At the r2SCAN+rVV10 on rescaled rev-vdW-DF2 geometries level, Sc in place of one Al atom 2.2 Å below the Al/Rh-terminated RhAl(110) surface (remark: the same calculation in rev-vdW-DF2 missed its lab check on pure metals) shows a substitutional formation energy E$_{form}$ (Sc supplied by solid scandium, Al removed to solid aluminum) of 0.22 eV and an impurity segregation energy, E(this site) − E(same site type 4.3 Å deep) of -0.01 eV.
According to HSE06 on r2SCAN geometries, an O atom (bonded to 3 Ga at 1.81 to 2.06 Å) in amorphous indium-gallium oxide (1:5 In:Ga) (melt-quench model no. 3, without defects) (remark: such values missed their lab check; a learned potential made the glass) has a NQCC C_Q for ¹⁷O of 5.41 MHz.
According to B2GP-PLYP-D3(BJ)//ωB97X-D3(BJ), the gas-phase dissociative ionization e⁻ + NbCl5(NMe3) → NbCl4(NMe3) + Cl⁺ + 2 e⁻ (remark: not checked against measurements) has an E$_{th}$ (thermochemical, 0 K) of 15.76 eV.
According to r2SCAN+rVV10, a surface Ru atom (bonded to H and 9 Ru, and to C of the adsorbate; level with the adsorbate-free surface's top heavy atom) beside intact adsorbed Mo(NtBu)2(NMe2)2 on bare Ru(0001) (coverage 0.63 per nm²) (remark: partly dissociated, with a bond stretched by over 18%) has a bond distance R(Ru–H) of 1.93 angstrom, a minimum bond distance r$_{min}$(Ru–Ru) of 2.57 angstrom, a d$_{max}$(Ru–Ru) of 2.75 angstrom and a Ru–C bond length to the adsorbate of 2.59 angstrom.
According to RPBE, a single Ni adatom on the adsorbate-free W-terminated WC(0001) face (remark: the same calculation in r2SCAN+rVV10 missed its lab check on metal adatoms) has an E$_{ad}$, free-atom reference (negative for exothermic adsorption) of -4.109 eV.
At the ωB97X-D3(BJ) level, the product complex of the gas-phase ligand exchange Sc(Me-amd)Cp2 + AlCl3 → ScCp2Cl + Al(Me-amd)Cl2 (singlet; Me-amd: N,N'-dimethylacetamidinate) shows an Al–N distance (bond formed in the reaction) of 1.92 angstrom and an Al-N MBO (bond formed on reaction) of 1.39.
According to r2SCAN+rVV10, the band of the less bonded N-H stretch of hydrogen-bonded NH2 bonded to Hf and Si (one mode per cell) at the reacting site before the step N-H* + N-HfCl3* → (N)2HfCl2* + HCl (earlier: HfCl4 binds at N-H and loses Cl as HCl) on β-Si3N4(0001) with 6.0 NH2 and 6.0 NH per nm² (1.5 nm² cell) (remark: such values missed their lab check in r2SCAN+rVV10; rough for a hydrogen-bonded group) has a fundamental frequency in the Morse oscillator model of 3312 cm^-1.
At the r2SCAN+rVV10 level, an orthorhombic (Pca2_1) Hf$_{0.5}$Zr$_{0.5}$O$_2$(001) ferroelectric capacitor with N-terminated TiN(111) electrodes at zero bias (10 cation planes (ordered alloy), rock-salt TiN under strain to fit the film, abrupt single-domain interfaces, polarization taken relative to cubic fluorite, planes counted from the interface P is pointing away from) (remark: not checked against measurements; an electrode reconstructed) shows a DOS(E$_F$) of cation plane 1 of 0.00024 per eV per cation, a DOS(E$_F$) of cation plane 2 of 1.3e-05 per eV per cation, a DOS(E$_F$) of cation plane 3 of 9.5e-07 per eV per cation, a DOS(E$_F$) of cation plane 4 of 8e-08 per eV per cation, a DOS(E$_F$) of cation plane 5 of 7e-08 per eV per cation and a DOS(E$_F$) of cation plane 6 of 4.5e-07 per eV per cation.
According to r2SCAN+rVV10, an orthorhombic (Pca2_1) Hf$_{0.5}$Zr$_{0.5}$O$_2$(001) ferroelectric capacitor with Ta-terminated TaN(111) electrodes at zero bias (8 cation planes thick, ordered alloy, rock-salt TaN strained to fit the film, abrupt single-domain model, polarization counted from cubic fluorite, with 1/2 O removed and 1/2 F added for each outermost cation at its top interface, polarized away from the top interface, planes counted from the interface that the polarization points away from) (remark: not checked against measurements) has an average cation charge from Bader analysis in cation layer 1 of 2.35 e, an average cation charge from Bader analysis in cation layer 2 of 2.66 e, an average cation charge from Bader analysis in cation layer 3 of 2.67 e, an average cation charge from Bader analysis in cation layer 4 of 2.67 e, an average cation charge from Bader analysis in cation layer 5 of 2.67 e and an average cation charge from Bader analysis in cation layer 6 of 2.67 e.
At the PBE0-D3(BJ)//ωB97X-D3(BJ) level, the product complex of the gas-phase abstraction Rh(cod)Cp + F → Rh(cyclo[CH2CH2CHCHCH2CHCHCH])Cp + HF (doublet; cod: 1,5-cyclooctadiene) (remark: not checked against measurements) shows an enthalpy relative to the separated reactants at 298 K of -224.4 kJ/mol.
At the r2SCAN ΔSCF on r2SCAN+rVV10 geometries level, a Si atom (bonded to 2 H and 2 C, and to 2 Cu of the surface) of intact adsorbed SiH2Me2 on bare Cu(111) (coverage 1.14 per nm²) (remark: its lab check passed, but had no case like this) shows a Si 2p3/2 BE (vs. E$_F$, one-point calibration to experiment) of 100.24 eV.
At the r2SCAN+rVV10//rev-vdW-DF2 level, the formation of CH$_3$C(CH$_2$)(CH$_3$)NH$_2$* and H* from (CH$_3$)$_3$CNH$_2$* on the Ir(111) slab with EtCp preadsorbed at a surface density of 1.9 nm⁻² (lateral cell area: 1.61 nm²) (remark: the same calculation in rev-vdW-DF2 missed its lab check on clean surfaces' barriers) shows an activation energy from the adsorbed reactant of 0.85 eV.
According to r2SCAN+rVV10 with HSE06 band edges, interstitial Mn in galena (PbS) (Fm-3m) (in the growth that favours it most, with chemical potentials relative to the elements of -0.99 eV for Mn) (remark: a lower state may be missing; not checked against measurements) has a defect formation energy at the valence band maximum (q = +2) of 0.26 eV and a defect formation energy at mid-gap of 1.06 eV.
According to DD-RSH-CAM, cadmium replacing zinc in ordered Mg$_{0.5}$Zn$_{0.5}$Se (P$\bar{4}$m2) (ordered alloy) (remark: a charge may not be stable; a further charge may be stable) has a highest stable charge state of 2 e and a q$_{min}$ (lowest stable charge state) of 0.00 e.
According to r2SCAN meta-GGA, C on Al's site next to Ca on Al's site in alpha-Al2O3 (R-3c) (charge 0) has a Bader effective charge of an individual O atom at a distance of 0.9 Å from the defect center of -1.34 e, a Bader effective charge of an individual O atom at a distance of 1.9 Å from the defect center of -1.37 e, a Bader effective charge of an individual O atom at a distance of 2.2 Å from the defect center of -1.64 e, a Bader effective charge of an individual O atom at a distance of 2.4 Å from the defect center of -1.62 e, a partial charge q from Bader analysis of one O atom 2.7 Å away from the defect center, the lower in signed value of 2 types there of -1.65 e and a Bader charge of one O atom 2.7 Å from the defect center (higher value of the 2 types at that distance) of -1.42 e.
According to r2SCAN meta-GGA, an O vacancy near the interface of HfO2/SiO2 on Si(001) (model 2) (0.6 Å into the amorphous SiO2 from interface 3, the second interface of SiO2 with HfO2, at a site bonded to 1 Hf + 1 Si, Fermi level at the VBM of Si, against O2 molecules) (remark: one site in one model; not checked against measurements) has a defect formation energy in charge state +1 of 6.18 eV and a defect formation energy in charge state 0 of 5.94 eV.
According to HSE06 on r2SCAN geometries, an O atom (bonded to 1 Ga and 3 Zn; 2.92 Å from the defect) at an O vacancy (charge +2; the missing O was bonded to 3 In and 1 Zn; nearest metals Zn at 2.0 Å, In at 2.2 Å, In at 2.6 Å, Zn at 2.8 Å and In at 3.2 Å) in amorphous In-Ga-Zn oxide (In:Ga:Zn = 2:1:2) (remark: such values missed their lab check; a learned potential made the glass) has a NQCC C_Q for ¹⁷O of 2.27 MHz.
At the HSE06 hybrid DFT level, lithium replacing gallium paired with zinc replacing gallium in monoclinic Ga$_2$O$_3$ (charge 0, spin 1/2, on the Ga site with 4 O at a mean 1.84 Å and the Ga site with 4 O at a mean 1.84 Å, about C1 symmetry, nucleus: Ga with 4 O at 1.82 to 1.87 Å, 1.87 Å from the atom with the most spin) (remark: the isotropic part lacks core polarization) shows a principal value of A(⁶⁹Ga) closest to zero of -72.8 MHz, a ⁶⁹Ga principal hyperfine coupling constant (second largest in magnitude) of -76.3 MHz and a largest-magnitude principal value of the ⁶⁹Ga hyperfine tensor of -77.2 MHz.
At the RPBE on rescaled r2SCAN geometries level, a single O atom inserted into amorphous Ni$_{50}$Zr$_{50}$ (energetically most favourable site in one cell, with zirconium neighbours 2.09, 2.13, 2.13 and 2.14 Å away, ZPVE omitted) (remark: not checked against measurements; a learned potential made the glass) shows a ΔE$_{sol}$ per atom from triplet O$_2$(g) at the lowest-energy site of -4.47 eV.
At the rev-vdW-DF2 level, the fragmentation of surface-bound Ru(CO)$_4$ into surface-bound Ru(CO)$_3$ and CO on aluminum-terminated RuAl(100) with 14.9 predeposited aluminum atoms per square nanometer (lateral cell area: 1.07 nm²) (remark: the layer is metastable) shows a Ru-C bond length in the transition state (breaking bond) of 2.96 angstrom, a ν‡ (magnitude of the imaginary frequency, fixed slab) of 38 cm^-1, a net QTAIM charge on the adsorbate in the transition state of -4.06 e and a zero-point vibrational energy correction to the forward reaction barrier of -0.02 eV.
At the DFT (PBEsol) level, Nb_6 on α-cristobalite SiO$_2$(101) with 4.9 F/nm² (lowest-energy isomer identified, without surface reaction) (remark: the same calculation in r2SCAN+rVV10 missed its lab check; rests on an intact structure that is metastable against reacting with the surface; the program warned about an electronic state) shows a cohesive energy per atom of the adsorbed cluster, including its bonding to the surface, vs. free atoms (positive = bound) of 5.02 eV.
At the optB88-vdW//rev-vdW-DF2 level, the WBr₅ adsorbate on a tetragonal WSi₂(112) slab with Si termination and a pre-existing Br adlayer of 5.6 atoms nm⁻² (in-plane cell area 1.24 nm²) (remark: the same calculation in rev-vdW-DF2 missed its lab check on clean surfaces; the surface itself rearranges; the layer rearranges into a higher form than its reference, and a lower one may exist; the layer has a lower arrangement that the search missed; it binds differently on the clean surface) shows a shift in adsorption energy vs. the clean surface (positive if weaker) of 2.76 eV.
At the rev-vdW-DF2 on r2SCAN+rVV10 geometries level, the reaction Se-Se + HCl → Se-Cl + H-Se of one molecule with one Se-Se bond in GeSe$_2$ (amorphous) (at one typical 2.35 Å bond, attacked Se bonded to 1 Se and 1 Ge, leaving Se bonded to 1 Se and 1 Ge at 96° to the bond) (remark: the same calculation in r2SCAN+rVV10 missed its lab check on reaction energies; a learned potential made the glass; the attacked bond doesn't fully break) shows a reaction energy ΔE referenced to the isolated molecule and the bare glass, negative if favorable of 0.34 eV.
According to DFT (PBEsol), the band of the Hf-Cl stretch of Cl bonded to Hf (one mode per cell) at the reacting site after the step HfCl4 → HfCl3* + Cl* on bare GaN(10-10) (1.0 nm² cell) (remark: not checked against measurements; the product may have lower forms; less sure, as it couples to atoms that were held; rough, from few k-points) has a sum of the two in-plane components of the infrared intensity per cell of 16 km/mol.
According to r2SCAN-D4//ωB97X-D3(BJ), the reactant adduct in the vapor-phase protolysis step Al(CH$_3$)$_3$ + CH$_3$CH$_2$OH → Al(CH$_3$CH$_2$O)(CH$_3$)$_2$ + CH$_4$ (2S+1 = 1) (remark: not checked against measurements) has an enthalpy relative to the separated reactants at 298 K of -84.5 kJ/mol.
At the HSE06 hybrid DFT level, a regular Si–Si bond near the relaxed Si$_{0.75}$Ge$_{0.25}$(001)/SiO$_2$ interface (d$_{int}$ = 0.7 Å in Si$_{0.75}$Ge$_{0.25}$ (interface #2), 1NN shell: 1 O, 3 Si) (remark: one site in one model; shallow levels aren't counted) shows a defect charge q stable over the whole Si$_{0.75}$Ge$_{0.25}$ bandgap of 0.00 e.
According to ωB97M-V/SMD//B3LYP-D4, the first intermediate in the aqueous cleavage of the Si-N bond of SiF3-NHSi(NH2)3 (a cluster model of silicon nitride) by H3PO4 (3 further explicit waters, etchant at 1 mol/L, associative path; at this point: adduct) has a Si-N WBO (bond to leaving group) of 0.72, a partial charge on the central Si from IAO population analysis of 1.98 e, a leaving N atom charge (IAO) of -1.18 e and a WBI of the newly formed Si–O bond of 0.52.
According to DFT (PBEsol), SrZrO$_3$ (perovskite, 8 f.u. cell, 1 Mg in place of Sr) (stress-free, space group Pm, pseudocubic axes a ≤ b ≤ c) (remark: not checked against measurements; the cell is polar, so this may be a frozen ferroelectric's response; includes local shifts around the defects) has a P$_{ionic}$ from formal oxidation states of 15.9 μC/cm².
According to DFT (PBEsol), diffusion of the pair of substitutional S and a vacancy on Si sites along the coincidence interface of tetragonal MoSi2(110) with bcc Ta(110) (3:7 coincidence cell, rotation angle 24.7°, Ta strained by 1.4% and -3.1%) (remark: the same calculation in r2SCAN missed its lab check; an idealized interface) has an E$_{segr}$ vs the same defect in bulk MoSi$_2$ (<0 = bound) of -1.29 eV.
At the r2SCAN+rVV10 level, a surface Hf atom (bonded to 6 O and H; 1.9 Å below the adsorbate-free surface's top heavy atom) beside intact adsorbed SiH3Cl on hydroxyl-covered monoclinic HfO$_2$($\bar{1}$11) with OH densities of 2.3 nm⁻² (terminal) and 2.3 nm⁻² (bridging) (adsorbed at an areal density of 0.76/nm²) (remark: partly dissociated, with a bond stretched by over 18%; at best metastable, as a reacted form is lower) shows a smallest bond length d(Hf–O) of 2.00 angstrom, a longest Hf–O bond of 2.24 angstrom and a bond distance R(Hf–H) of 2.16 angstrom.
According to HSE06 ΔSCF on r2SCAN+rVV10 geometries, a surface Si atom (bonded to 3 Si, and to F of the adsorbate; 0.3 Å above the adsorbate-free surface's top heavy atom) beside reacted HF (split into F (on Si) and H (on Si)) on Si(111)-2×2 with adatoms plus rest atoms, clean (adsorbed at an areal density of 0.65/nm²) (remark: the real surface's full reconstruction is left out; other products may be lower) has a Si 2p3/2 binding energy (referenced to the vacuum level of the adsorbate-free surface, calibrated to one measured line) of 105.64 eV and a ΔBE(Si 2p3/2) vs. the substrate peak of 1.54 eV.
According to ωB97M-V/C-PCM//B3LYP-D4, the aqueous cleavage of the Sn-O bond of Sn(CH3)(OH)2-OSn(OH)2CH3 (a cluster model of a tin-oxo resist) by HCl (3 further explicit waters, etchant at 1 mol/L, its parts already together, a path on which the metal first binds the new group) (remark: this method missed its lab check; the vibrations don't confirm a saddle; the metal has fewer neighbors than in many solids, so may react far more easily than its film; the metal may hold too few waters; ωB97M-V's barriers on metals are below measured ones; forms with a further bridge, which can be much lower, were left out) has an overall free-energy barrier ΔG‡ (25 °C, largest climb from the reactants or any earlier minimum) of 19.0 kJ/mol and a log10(k$_{Eyring}$/s⁻¹) per bond at 25 °C with 1 mol/L pre-associated etchant of 9.5.